Relaxed structures from a DFT study of Bi on B's site in BAs (F-43m)

They can include metastable forms, forms that only their symmetry keeps from distorting, and reference structures, such as a clean host or a free molecule. Many lattices were held, and may come from another functional. Learned potentials proposed many of the starting structures, and made any amorphous part.

A supercell with the defect (108 As, 107 B and 1 Bi atoms), relaxed in r2SCAN:
216
Lattice="0 14.3535 0 -14.3535 0 0 0 0 14.3535" pbc="T T T"
B -7.177 2.395 0
B -11.889 2.465 0.009
B -2.476 2.472 0.006
B -9.535 4.819 -0.001
B -4.822 4.824 0.001
B -0.002 4.79 0.002
B -11.958 7.176 0
B -7.173 7.18 -0.001
B -2.394 7.178 -0.001
B -9.529 9.531 0.001
B -11.88 11.876 0.005
B -7.176 11.959 -0.001
B -9.563 14.351 0.002
As -8.369 1.197 1.199
As -3.601 1.201 1.197
As -10.711 3.643 1.199
As -5.988 3.596 1.197
As -1.201 3.598 1.201
As -13.156 5.985 1.199
As -8.356 5.997 1.198
As -3.595 5.989 1.197
As -10.758 8.366 1.197
As -5.989 8.364 1.197
As -1.196 8.369 1.196
As -3.628 10.725 1.194
As -13.153 10.753 1.197
As -8.365 10.759 1.197
As -10.756 13.153 1.201
As -5.985 13.157 1.196
As -1.418 12.938 1.416
As -12.846 1.509 1.54
B -7.176 0.001 2.394
B -2.449 0.006 2.449
B -9.553 2.398 2.399
B -4.79 2.397 2.394
B -11.955 4.801 2.4
B -7.175 4.79 2.396
B -2.395 4.794 2.395
B -9.564 7.179 2.396
B -4.786 7.179 2.394
B 0.001 7.178 2.394
B -11.957 9.563 2.394
B -7.175 9.568 2.394
B -2.394 9.561 2.394
B -14.348 11.905 2.448
B -9.561 11.959 2.395
B -4.793 11.959 2.394
B -0.006 2.473 2.477
B -11.881 14.349 2.477
As -10.706 1.194 3.647
As -5.986 1.199 3.594
As -1.197 1.201 3.601
As -13.16 3.648 3.647
As -8.366 3.595 3.596
As -3.589 3.59 3.589
As -10.759 5.987 3.596
As -5.98 5.982 3.59
As -1.198 5.989 3.595
As -13.154 8.368 3.593
As -8.371 8.374 3.59
As -3.592 8.371 3.592
As -1.194 10.725 3.628
As -10.763 10.765 3.589
As -5.983 10.762 3.592
As -13.153 13.157 3.6
As -8.365 13.156 3.595
As -3.628 13.16 3.628
B -14.351 0.003 4.792
B -9.529 -0.001 4.822
B -4.808 0.005 4.808
B -11.954 2.4 4.799
B -7.175 2.397 4.79
B -2.394 2.397 4.791
B -9.567 4.787 4.787
B -4.785 4.787 4.785
B -0.002 4.825 4.822
B -11.957 7.179 4.789
B -7.176 7.178 4.785
B -2.395 7.179 4.786
B -14.349 9.546 4.808
B -9.566 9.569 4.785
B -4.784 9.57 4.784
B -11.957 11.96 4.79
B -7.175 11.959 4.786
B -2.394 11.959 4.793
As -13.154 1.199 5.987
As -8.357 1.197 5.997
As -3.594 1.199 5.986
As -10.759 3.594 5.989
As -5.981 3.592 5.981
As -1.197 3.596 5.988
As -13.157 5.997 5.997
As -8.371 5.982 5.982
As -3.59 5.982 5.98
As -10.762 8.373 5.981
As -5.981 8.373 5.981
As -1.197 8.364 5.989
As -13.154 10.76 5.986
As -8.371 10.763 5.979
As -3.592 10.762 5.983
As -10.758 13.156 5.988
As -5.989 13.157 5.989
As -1.196 13.157 5.984
B -11.958 0 7.177
B -7.173 0.001 7.173
B -2.394 0.001 7.176
B -9.565 2.396 7.179
B -4.789 2.397 7.175
B 0 2.395 7.177
B -11.958 4.788 7.179
B -7.177 4.786 7.177
B -2.396 4.79 7.175
B -9.567 7.177 7.177
B -4.785 7.178 7.176
B 0.001 7.18 7.173
B -11.957 9.564 7.175
B -7.176 9.568 7.176
B -2.395 9.568 7.175
B -9.564 11.958 7.175
B -4.786 11.959 7.175
B 0.001 11.959 7.176
As -10.761 1.196 8.37
As -5.997 1.197 8.357
As -1.199 1.197 8.369
As -13.157 3.592 8.37
As -8.374 3.591 8.374
As -3.596 3.595 8.367
As -10.763 5.98 8.374
As -5.982 5.982 8.371
As -1.198 5.997 8.357
As -13.157 8.356 8.356
As -8.371 8.371 8.371
As -3.59 8.374 8.371
As -10.759 10.758 8.366
As -5.98 10.763 8.371
As -1.197 10.758 8.365
As -13.156 13.155 8.368
As -8.356 13.156 8.356
As -3.595 13.156 8.365
B -9.534 0.001 9.534
B 0.001 4.818 9.535
B -0.002 9.531 9.528
B -4.822 14.352 9.53
B -11.962 2.392 9.569
B -7.179 2.396 9.566
B -2.399 2.398 9.553
B -9.57 4.784 9.57
B -4.787 4.787 9.567
B -11.958 7.174 9.565
B -7.177 7.177 9.567
B -2.396 7.178 9.564
B -9.567 9.566 9.567
B -4.785 9.569 9.566
B -11.955 11.954 9.553
B -7.175 11.957 9.564
B -2.395 11.958 9.56
B -0.002 14.351 9.563
As -3.646 1.194 10.707
As -1.199 3.642 10.712
As -13.16 10.706 10.706
As -10.71 13.155 10.71
As -13.161 1.192 10.764
As -8.37 1.196 10.761
As -10.767 3.586 10.767
As -5.988 3.594 10.759
As -13.157 5.984 10.761
As -8.374 5.98 10.763
As -3.596 5.987 10.759
As -10.759 8.365 10.759
As -5.981 8.373 10.762
As -1.197 8.366 10.758
As -8.366 10.758 10.759
As -3.589 10.765 10.763
As -5.988 13.156 10.758
As -1.201 13.153 10.756
B -0.009 2.463 11.89
B -0.006 11.876 11.88
B -11.889 14.345 11.889
B -2.476 14.349 11.882
B -7.177 0 11.958
B -9.569 2.392 11.962
B -4.799 2.399 11.954
B -11.962 4.784 11.962
B -7.179 4.788 11.958
B -2.399 4.8 11.955
B -9.565 7.174 11.957
B -4.789 7.179 11.957
B 0 7.176 11.958
B -11.954 9.554 11.954
B -7.175 9.564 11.957
B -2.394 9.563 11.957
B -9.553 11.954 11.955
B -4.79 11.959 11.957
As -12.842 12.81 12.841
As -1.534 1.503 12.852
As -10.765 1.193 13.161
As -5.987 1.199 13.154
As -13.161 3.589 13.161
As -8.37 3.592 13.157
As -3.646 3.646 13.16
As -10.761 5.984 13.157
As -5.997 5.996 13.157
As -1.199 5.985 13.157
As -13.154 8.367 13.154
As -8.356 8.356 13.157
As -3.594 8.367 13.154
As -10.706 10.706 13.159
As -5.986 10.76 13.154
As -1.197 10.753 13.153
As -8.369 13.155 13.156
As -3.601 13.156 13.153
Bi -14.274 0.067 14.282
B -4.808 9.546 14.349
B -2.449 11.905 14.348
B -4.792 0.002 14.351
B -14.351 9.562 14.351
